Computed values

Q: What does RPBE//rev-vdW-DF2 give for the reaction SiH4* → SiH3* + H* on Ru(0001) precovered with 11.8 Si per nm² (1.02 nm² cell) (remark: the surface itself rearranges; the layer rearranges into a lower form than its reference; the layer has a lower arrangement that the search missed)?
A: The reverse barrier height, E$_{b}$,rev, from products at infinite separation on the surface is 1.68 eV.